Computed values

crystal; space group; functional; result
Zn-Al compound Zn7Al; #187; r2SCAN; "permittivity at 633 nm (ε1) -35; permittivity at 633 nm (ε2) 62"
Nb6GaSb; Pm-3; r2SCAN; "absorption of a small sphere in water (400 to 700 nm) 11 μm²/μm³; absorption of a small sphere in water (700 to 1350 nm) 4.0 μm²/μm³"
Cs2CaAg2(SCN)6·2H2O; #14; r²SCAN+rVV10; "mean Bader basin volume (H) 1.9 Å³; mean Bader basin volume (S) 28.3 Å³"
La-Rh-Cu compound La2Rh2Cu; #71; r2SCAN; "mean Bader charge (La) 1.32 e; mean Bader charge (Rh) -1.15 e; mean Bader charge (Cu) -0.34 e"
barium nickel nitride BaNiN; #62; r2SCAN; "mean Bader charge (Ba) 1.32 e; mean Bader charge (Ni) 0.13 e; mean Bader charge (N) -1.45 e"
titanium iron germanide Ti6FeGe2; #189; r2SCAN; "electrons per atom (filled shells, Ge 4p) 3.2; band centre from the Fermi level (filled shells, Ge 4p) -3.08 eV"
Pb9Cl2O8F16; #148; HSE06; "calculated least direct gap 6.18 eV; calculated band gap with spin-orbit coupling 5.77 eV; calculated least direct gap with spin-orbit coupling 5.83 eV"
ZrBaGe2O7; #5; r2SCAN; "electron mass (at 20° from the normal to the ab plane) 0.45 m_e; electron mass (at 11° from [10−1]) 0.54 m_e; electron mass (along b) 0.61 m_e"
Y-Co-In compound Y5CoIn2; #55; r2SCAN; "mean Bader charge (Y) 1.32 e; mean Bader charge (Co) -2.34 e; mean Bader charge (In) -2.12 e"
Sr-Au-Sn compound SrAu2Sn; #62; HSE06; calculated band gap 0.00 eV
Sr-Ca-La-In compound SrCa2LaIn4; #166; r2SCAN; resistivity times mean free path along worst axis 17.6 ×10⁻¹⁶ Ω m²
B2 AuYb; -; r2SCAN; "colour CIELAB (L*) 75; colour CIELAB (a*) 8; colour CIELAB (b*) 19; colour CIELAB (C*) 21"